Rh2CdPb3 (space group Fmmm) by GGA-PBEsol => bulk modulus 87 GPa
Ca2 Mg1 O6 Te1 (space group C2/m, #12) by GGA-PBEsol => bulk modulus 132 GPa
Al3 Cu1 Pd4 (space group P4/mmm, #123) by PET-MAD-S 1.6 (machine-learned potential) => bulk modulus 145 GPa
Ca2 Mg1 Te3 (space group P$\bar{3}$m1, #164) by vdW-DF3-opt2 => bulk modulus 43 GPa